Computed values

KS$_2$Sc(11$\bar{2}$0) surface (R$\bar{3}$m, #166), film 9.5 angstroms in thickness by LDA (remark: doubtful: it includes the strain energy of another functional's geometry) => surface energy σ 0.80 J m-2
AuGaSe$_2$(101) surface (P4$_2$/m, #84), film 8.8 angstroms in thickness by r2SCAN => valence band maximum below the vacuum level 6.09 eV
Rh$_3$Ti$_2$(001) surface (I4/mmm, #139), film 22.4 angstroms in thickness by r2SCAN => work function Φ 4.24 eV
ordered In$_{0.4}$Al$_{0.6}$N(100) surface (C2, #5), film 10.9 angstroms in thickness by PBEsol => valence band maximum below the vacuum level 4.11 eV
In$_2$MgPdPt$_2$Zr$_3$(010) surface (Amm2, #38), film 13.1 angstroms in thickness by r2SCAN => average nearest-neighbor distance ⟨d$_{NN}$⟩ 2.711 Å, z$_{max}$ − z$_{min}$ of the slab's atomic positions 11.30 Å, minimum distance between any two atoms 2.601 Å
WMoSSe3 (P21/m), neutral W vacancy, 24-atom cell, from the pure elements by HSE06+D3(BJ) (remark: doubtful: it includes the strain energy of another functional's geometry) => defect formation energy 5.66 eV
BaCa$_4$Se$_4$Te (C2/m, #12) by r²SCAN+SOC (remark: doubtful: it includes the strain energy of another functional's geometry) => ΔE$_{mix}$ vs. C2/m BaCa$_4$Te$_5$ and C2/m BaCa$_4$Se$_5$ 8.981 meV per atom
AsMnRu$_2$(110) surface (Fm$\bar{3}$m, #225), film 8.4 angstroms in thickness by HSE06 => theoretical band-gap energy 0.00 eV
SrLaScSnO6 (R3) by MACE-MPA-0 (machine-learned potential) => volume 13.7 Å³/atom
GaMg$_9$Sn$_2$ (P4/mmm, #123), $\mathrm{Zn_{Sn}}$, 1 out of 8 by HSE06 (remark: doubtful: it includes the strain energy of another functional's geometry) => substitutional energy 0.67 eV
In2Sb4Se4Te5 (Cm), sheet, 1 layer by rVV10 => formation energy -0.14 eV atom⁻¹
GaIn$_3$La$_4$Zn$_8$ (Fmm2, #42) by r2SCAN => formation energy -0.45 eV atom⁻¹
BaCuSbSe3 (P21/m) by HSE06 => theoretical minimum vertical band gap 1.363 eV
InRu$_2$Zn$_{11}$ (P1, #1), near pair by r²SCAN+D3(BJ)-ATM+SOC (remark: doubtful: it includes the strain energy of another functional's geometry) => energy change ΔE on forming the pair from isolated defects 0.038 eV
AgAuBa$_2$Sb$_2$ (P$\bar{6}$m2, #187), neutral $\mathrm{Ag_{Ba}}$, 24-atom supercell by r2SCAN => mean outward relaxation of the nearest neighbours around the defect -0.022 Å, maximum host-atom displacement 0.102 Å
C$_6$Nb$_2$Ta$_3$V (C2/m, #12), neutral $\mathrm{v_{C}}$ (site 2 of 2), 36-atom supercell by PBEsol => average DOS within approximately ±0.4 eV of the Fermi level 0.410 states/eV per atom